First-principles data

monoclinic HfO2 (space group P21/c), Sn on Hf's site next to Zr on Hf's site, charge -1, spin 1/2, about C1 symmetry, nucleus: O with 3 Hf at 2.11 to 2.20 Å and 1 Sn at 2.36 Å, 2.36 Å from the atom with the most spin; HSE06 (remark: this charge is never the stable one); ¹⁷O A-tensor eigenvalue of smallest magnitude: -43.3 MHz; principal component of A(¹⁷O) with the second-largest magnitude: -43.5 MHz; ¹⁷O A-tensor eigenvalue of largest magnitude: -65.8 MHz; core spin-polarisation contribution to A_iso(¹⁷O): 5.30 MHz
HfSiO4 (space group #141), (P_Si + P_Si) complex, charge +1, spin 1/2, about C1 symmetry, nucleus: O with 1 P at 1.61 Å and 2 Hf at 2.23 to 2.28 Å, 1.61 Å from the atom with the most spin; HSE06 (remark: this charge is never the stable one); ¹⁷O A-tensor eigenvalue of smallest magnitude: -12.4 MHz; principal component of A(¹⁷O) with the second-largest magnitude: -12.7 MHz; ¹⁷O A-tensor eigenvalue of largest magnitude: -24.4 MHz; core spin-polarisation contribution to A_iso(¹⁷O): 2.39 MHz
theta-Al2O3 (space group #12), (Ga_Al + Si_Al) complex, charge 0, spin 1/2, on the Al site with 4 O at a mean 1.77 Å and the Al site with 4 O at a mean 1.77 Å, about C1 symmetry, nucleus: O with 1 Si at 1.66 Å, 1 Al at 1.80 Å and 1 Ga at 1.95 Å, 1.66 Å from the atom with the most spin; HSE06 (remark: this charge is never the stable one); ¹⁷O A-tensor eigenvalue of smallest magnitude: -190 MHz; principal component of A(¹⁷O) with the second-largest magnitude: -190 MHz; ¹⁷O A-tensor eigenvalue of largest magnitude: -252 MHz; core spin-polarisation contribution to A_iso(¹⁷O): 13.4 MHz
ZrSiO4 (space group #141), (Al_Si + F_O) complex, charge -1, spin 1/2, about Cs symmetry, nucleus: O with 1 Si at 1.62 Å and 2 Zr at 2.15 to 2.34 Å, 2.34 Å from the atom with the most spin; HSE06; ¹⁷O A-tensor eigenvalue of smallest magnitude: 0.23 MHz; principal component of A(¹⁷O) with the second-largest magnitude: 2.05 MHz; ¹⁷O A-tensor eigenvalue of largest magnitude: 2.15 MHz; core spin-polarisation contribution to A_iso(¹⁷O): -0.07 MHz
C-type Y2O3, (Zr_Y + V_O) complex, charge 0, spin 1/2, on the Y site with 6 O at a mean 2.28 Å, about C1 symmetry, nucleus: O with 1 Zr at 2.09 Å and 3 Y at 2.28 to 2.34 Å, 2.09 Å from the atom with the most spin; HSE06; ¹⁷O A-tensor eigenvalue of smallest magnitude: 0.96 MHz; principal component of A(¹⁷O) with the second-largest magnitude: 1.14 MHz; ¹⁷O A-tensor eigenvalue of largest magnitude: -10.9 MHz; core spin-polarisation contribution to A_iso(¹⁷O): 2.40 MHz
monoclinic ZrO2 (space group P21/c), Ge on Zr's site next to interstitial F, charge 0, spin 1/2, about C1 symmetry, nucleus: O with 1 O at 2.07 Å and 3 Zr at 2.10 to 2.16 Å, 2.07 Å from the atom with the most spin; HSE06 (remark: a lower, rearranged state exists); ¹⁷O A-tensor eigenvalue of smallest magnitude: 7.17 MHz; principal component of A(¹⁷O) with the second-largest magnitude: 7.59 MHz; ¹⁷O A-tensor eigenvalue of largest magnitude: -174 MHz; core spin-polarisation contribution to A_iso(¹⁷O): 52.6 MHz
MgO, (Sc_Mg + V_O) complex, charge 0, spin 1/2, about C2v symmetry, nucleus: O with 5 Mg at 2.03 to 2.14 Å and 1 Sc at 2.21 Å, 2.21 Å from the atom with the most spin, mean of 2 alike; HSE06; ¹⁷O A-tensor eigenvalue of smallest magnitude: -2.07 MHz; principal component of A(¹⁷O) with the second-largest magnitude: -2.22 MHz; ¹⁷O A-tensor eigenvalue of largest magnitude: -18.9 MHz; core spin-polarisation contribution to A_iso(¹⁷O): 3.35 MHz
wurtzite ZnO (space group P63mc), Mg on Zn's site next to Sn on Zn's site, charge +1, spin 1/2, about Cs symmetry, nucleus: O with 1 Mg at 1.96 Å and 3 Zn at 1.97 to 2.02 Å, 3.18 Å from the atom with the most spin; HSE06 (remark: probably depends on the cell's size); ¹⁷O A-tensor eigenvalue of smallest magnitude: -23.0 MHz; principal component of A(¹⁷O) with the second-largest magnitude: -23.0 MHz; ¹⁷O A-tensor eigenvalue of largest magnitude: -26.6 MHz; core spin-polarisation contribution to A_iso(¹⁷O): 0.32 MHz